{"compound": "Cl on O's site in amorphous Ga-Zn oxide (Ga:Zn = 5:1)", "system": "at an O site originally bonded to Ga at 1.85 Å, Ga at 1.85 Å, Ga at 1.89 Å", "method": "DD-PBE0", "remark": "a learned potential made the glass; not checked against measurements; one site in one model; a lower form of another sort isn't counted", "Fermi level, counted upwards from the conduction band minimum, at which the ion takes two electrons and parts into a neutral O vacancy and a distant ion (charge +1) [eV]": -1.17}